Within DFT-r2SCAN, a dilute Au solute in ZrNiPd₂ (P6₃/mmc) is found to have an E_sol(Au_Pd) of -0.13 eV, a Pd-site substitutional solution enthalpy of Au at solute saturation of 0.62 eV and a relaxation volume of Au on the Pd site of 3.5 Å³.